Ru incorporated on the Al sublattice in Al7BN8 (Cm, #8) (atomically ordered alloy, substitution at the 4b Wyckoff site, 4 neighbouring N atoms, average site–N distance 1.90 Å) was studied in HSE06, where its dNN(Ru–N) at q = +3 equals 1.77 Å, its distance of the Ru atom from the lattice site, charge +3 equals 0.19 Å, its dNN(Ru–N) at q = +2 equals 1.77 Å, its distance of the Ru atom from the lattice site, charge +2 equals 0.22 Å, its dNN(Ru–N) at q = +1 equals 1.89 Å and its distance of the Ru atom from the lattice site, charge +1 equals 0.18 Å.